We ran r²SCAN on an isolated [0001] nanowire with a diameter of 1.22 nm, made of Cu-Al compound Cu2Al3 (P-3m1) (40 atoms per unit cell, composition Al24Cu16, T = 300 K, transport along the wire axis, projected onto atomic spheres) and found that its ballistic conductance projected onto the under-coordinated atoms, normalised to the total is 63.0 %.